trigonal AlGa2N2P (space group P3m1, #156), at a pressure of 15 GPa; r²SCAN+rVV10; density of states within about 0.2 eV of the Fermi level: 0.091 states/eV per atom
MgTiCuGa (space group Pmmm); PBEsol; density of states within about 0.2 eV of the Fermi level: 0.586 states/eV per atom; mean Fermi velocity: 3.828 10⁵ m/s; shear modulus (Hill average): 43.71 GPa; Young's modulus (Hill average): 114.7 GPa; Poisson's ratio (Hill average): 0.312; longitudinal speed of sound in a polycrystal: 5.350 km/s
orthorhombic CoFeB2 (space group Amm2, #38), +3% biaxial (100) strain at constant perpendicular cell length; optB86b-vdW; density of states within about 0.2 eV of the Fermi level: 0.678 states/eV per atom; mean Fermi velocity: 2.015 10⁵ m/s; spin polarisation near the Fermi level: -32.50 %; largest spin moment on one atom: 1.036 μB
orthorhombic Y3Si7 (space group Cmmm, #65), at the lattice parameters of Y3Ge7; PBEsol; density of states within about 0.2 eV of the Fermi level: 0.409 states/eV per atom
FeNi (space group Pm-3m), on the lattice of FePd; WC; density of states within about 0.2 eV of the Fermi level: 1.803 states/eV per atom; mean Fermi velocity: 2.469 10⁵ m/s; spin polarisation near the Fermi level: -80.15 %; largest spin moment on one atom: 3.009 μB [observed: unstrained Fe0.5Ni0.5 (alloy, Fm-3m): ordered moment 2.6 μB (for Fe, neutron diffraction and magnetometry)]
hexagonal GaNiTa (space group P-62m, #189); LDA; density of states within about 0.2 eV of the Fermi level: 0.487 states/eV per atom
hexagonal TaC (tantalum carbide) (space group P6_3mc, #186), at the lattice parameters of TaN; r2SCAN; density of states within about 0.2 eV of the Fermi level: 0.691 states/eV per atom
monoclinic Nb2MoSi3Ge3 (space group C2, #5); r2SCAN; density of states within about 0.2 eV of the Fermi level: 0.297 states/eV per atom
Nb2Re7 (space group P-3m1); sX-LDA; density of states within about 0.2 eV of the Fermi level: 0.722 states/eV per atom
trigonal IrBaGeO6 (space group P312, #149), under biaxial strain of +1% in the (0001) plane; vdW-DF-C09; density of states within about 0.2 eV of the Fermi level: 0.677 states/eV per atom; spin polarisation near the Fermi level: 33.29 %; largest spin moment on one atom: 0.745 μB
rhombohedral GeSi8C (space group R3m, #160), uniaxial [11-20] strain of -1.5%; SCAN; density of states within about 0.2 eV of the Fermi level: 0.044 states/eV per atom
monoclinic AlAg3Co4 (space group Cm, #8), treated as non-magnetic; r²SCAN-L; density of states within about 0.2 eV of the Fermi level: 1.345 states/eV per atom